At the r2SCAN level, Ti3CrNi12 (space group P4/mmm) shows a V/N of 11.3 Å³ per atom. According to r2SCAN+rVV10, AgAu2Te4 (space group I4_1/a, No. 88) has a V/N of 26.9 Å³ per atom. At the r2SCAN+U level, Ca2HfVO6 (space group P2_1/c, No. 14) shows a V/N of 11.7 Å³ per atom. According to r2SCAN, K3Pm2SmO6 (space group C2/m, No. 12) has a V/N of 17.3 Å³ per atom. At the r2SCAN+U+rVV10 level, TlMgMnBr5 (space group C2/c, No. 15) shows a V/N of 30.7 Å³ per atom. At the r2SCAN+U+rVV10 level, CuAsF5 (space group C2/c, No. 15) shows a V/N of 12.9 Å³ per atom. According to r2SCAN, Zr4Bi2Sb (space group I-42d, No. 122) has a V/N of 24.1 Å³ per atom. At the r2SCAN+rVV10 level, RbKPb2Bi2 (space group Imm2, No. 44) shows a V/N of 36.6 Å³ per atom.